DFT results

Ba2Ti6O11N2 (Cm) / r2SCAN / shortest Ti–O bond length: 1.77 angstrom / shortest Ti–N bond length: 1.90 angstrom / shortest Ba–O bond length: 2.70 angstrom
Cs₂CoFeS₄ (Fddd, orthorhombic) / r2SCAN+rVV10 / shortest Co–S bond length: 2.20 angstrom / shortest Fe–S bond length: 2.22 angstrom / shortest Cs–S bond length: 3.53 angstrom